amorphous InGaO_x (In/Ga = 1/2), O atom (bonded to 2 In and 1 Ga at 1.84 to 2.29 Å), pristine, quenched model 8 | r²SCAN with semicore states (remark: such values missed their lab check; a learned potential made the glass) | quadrupole coupling C_Q of ¹⁷O 5.38 MHz
InGaZnO₄ in the amorphous state, O atom (bonded to 1 In, 1 Ga and 2 Zn; 3.21 Å from the defect) at an O vacancy with one H 2.3 Å away (charge -1; as H on metal; the missing O was bonded to 1 In and 2 Ga; the metals nearest to the vacant site are Ga at 1.5 Å, Zn at 1.6 Å, Zn at 2.3 Å, Ga at 2.5 Å and Ga at 3.0 Å) | LAK on r²SCAN geometries (remark: such values missed their lab check; a learned potential made the glass; metals trap two of the electrons, and in HSE06 such forms are almost never as stable as charge +1) | quadrupole coupling C_Q of ¹⁷O -1.44 MHz
amorphous InZnO_x (In/Zn = 5/1), O atom (bonded to 3 In and 1 Zn; 3.66 Å from the defect) at an O vacancy with one H 2.8 Å away (charge -1; as H on metal; the missing O was bonded to 2 In and 1 Zn; the metals nearest to the vacant site are In at 1.8 Å, Zn at 1.9 Å, In at 2.5 Å, Zn at 2.7 Å and In at 3.6 Å) | r2SCAN (remark: such values missed their lab check; a learned potential made the glass; it may ionize in a larger cell; metals trap two of the electrons, and in HSE06 such forms are almost never as stable as charge +1) | quadrupole coupling C_Q of ¹⁷O 3.02 MHz | field-gradient asymmetry η 0.26
amorphous InGaO_x (In/Ga = 1/5), O atom (bonded to 1 In and 2 Ga; 2.60 Å from the defect) at an O vacancy (charge 0; the missing O was bonded to 3 Ga; nearest metals Ga at 1.5 Å, Ga at 1.5 Å, Ga at 3.4 Å, Ga at 3.7 Å and Ga at 3.7 Å) | HSE06 on r²SCAN geometries (remark: such values missed their lab check; a learned potential made the glass; includes a lasting rearrangement of the glass) | quadrupole coupling C_Q of ¹⁷O 5.13 MHz
amorphous InGaO_x (In/Ga = 3/1), O atom (bonded to 2 In and 1 Ga; 2.84 Å from the defect) at an O vacancy holding one H (charge +1; as H on metal; the missing O was bonded to 2 In and 2 Ga; nearest metals Ga at 1.9 Å, In at 2.3 Å, Ga at 2.4 Å, In at 2.5 Å and Ga at 3.4 Å) | r2SCAN (remark: such values missed their lab check; a learned potential made the glass; the structure isn't a minimum in HSE06; includes a lasting rearrangement of the glass) | quadrupole coupling C_Q of ¹⁷O 5.28 MHz | field-gradient asymmetry η 0.14
amorphous InZnO_x (In/Zn = 2/1), O atom (bonded to 2 In and 1 Zn at 1.93 to 2.14 Å), pristine, quenched model 3 | r²SCAN with semicore states (remark: such values missed their lab check; a learned potential made the glass) | quadrupole coupling C_Q of ¹⁷O 4.94 MHz
amorphous indium gallium zinc oxide with an atomic ratio of In:Ga:Zn = 10:1:1, O atom (bonded to 3 In at 2.07 to 2.11 Å), pristine, quenched model 6 | LAK on r²SCAN geometries (remark: such values missed their lab check; a learned potential made the glass) | quadrupole coupling C_Q of ¹⁷O 2.89 MHz
amorphous indium gallium zinc oxide with an atomic ratio of In:Ga:Zn = 1:3:2, O atom (bonded to 1 In and 2 Ga; 3.79 Å from the defect) at an O vacancy (charge +2; the missing O was bonded to 2 Ga and 1 Zn; nearest metals Ga at 1.9 Å, Zn at 2.6 Å, Ga at 2.6 Å, Ga at 3.3 Å and Zn at 3.4 Å) | r2SCAN (remark: such values missed their lab check; a learned potential made the glass) | quadrupole coupling C_Q of ¹⁷O 4.43 MHz | field-gradient asymmetry η 0.83
amorphous indium gallium zinc oxide with an atomic ratio of In:Ga:Zn = 1:3:6, O atom (of a hydroxyl; neighbours Zn at 1.97 Å (which has 4 O), Zn at 2.10 Å (3 O), Zn at 2.12 Å (4 O); H at 0.973 Å; 0.97 Å from the defect) at interstitial H (charge -1; as a hydroxyl; nearest metals Zn at 2.6 Å, Zn at 2.7 Å, Zn at 2.9 Å, Ga at 3.0 Å and In at 3.2 Å) | LAK on r²SCAN geometries (remark: such values missed their lab check; a learned potential made the glass; it may ionize in a larger cell; metals trap two of the electrons, and in HSE06 such forms are almost never as stable as charge +1) | quadrupole coupling C_Q of ¹⁷O -7.04 MHz | field-gradient asymmetry η 0.45
amorphous In-Ga oxide (In:Ga = 2:1), O atom (bonded to 4 In; 3.37 Å from the defect) at an O vacancy with one H 2.6 Å away (charge -1; as H on metal; the missing O was bonded to 2 In and 1 Ga; the metals nearest to the vacant site are In at 1.4 Å, In at 1.9 Å, Ga at 2.2 Å, In at 3.4 Å and In at 3.4 Å) | r2SCAN (remark: such values missed their lab check; a learned potential made the glass; metals trap two of the electrons, and in HSE06 such forms are almost never as stable as charge +1) | quadrupole coupling C_Q of ¹⁷O 2.09 MHz | field-gradient asymmetry η 0.66
amorphous In-Ga-Zn oxide (In:Ga:Zn = 1:2:1), O atom (bonded to 2 In and 1 Ga; to 3 In and 1 Ga without the defect; 3.09 Å from the defect) at an O vacancy with one H 3.9 Å away (charge -1; as H on metal; the missing O was bonded to 1 In and 2 Ga; the metals nearest to the vacant site are In at 1.4 Å, Ga at 1.7 Å, Zn at 2.2 Å, Ga at 2.8 Å and Zn at 3.6 Å) | r2SCAN (remark: such values missed their lab check; a learned potential made the glass; metals trap two of the electrons, and in HSE06 such forms are almost never as stable as charge +1) | quadrupole coupling C_Q of ¹⁷O 3.55 MHz | field-gradient asymmetry η 0.53
amorphous Ga-Zn oxide (Ga:Zn = 1:1), O atom (bonded to 1 Ga and 2 Zn; 3.22 Å from the defect) at an O vacancy (charge +2; the missing O was bonded to 2 Ga and 1 Zn; nearest metals Zn at 1.5 Å, Ga at 2.1 Å, Ga at 2.9 Å, Zn at 3.1 Å and Ga at 3.3 Å) | LAK on r²SCAN geometries (remark: such values missed their lab check; a learned potential made the glass; includes a lasting rearrangement of the glass) | quadrupole coupling C_Q of ¹⁷O 4.39 MHz